Simulation summary

According to r2SCAN, static, by perturbation theory, Na2GeO3 (Cmc21) has a static powder d_eff of 0.17 pm/V and a maximum static SHG coefficient for parallel polarizations of 0.28 pm/V.
According to r2SCAN, static, by perturbation theory, TiP2Se2S4 (Fdd2, no. 43) has a static powder d_eff of 36.52 pm/V and a maximum static SHG coefficient for parallel polarizations of 61.77 pm/V.
At the r2SCAN, static, by perturbation theory level, Li2CdGeS4 (I-4) shows a static powder d_eff of 9.48 pm/V and a maximum static SHG coefficient for parallel polarizations of 12.95 pm/V.
According to r2SCAN, static, by perturbation theory, MoTeO5 (Ima2, no. 46) has a static powder d_eff of 8.31 pm/V and a maximum static SHG coefficient for parallel polarizations of 14.54 pm/V.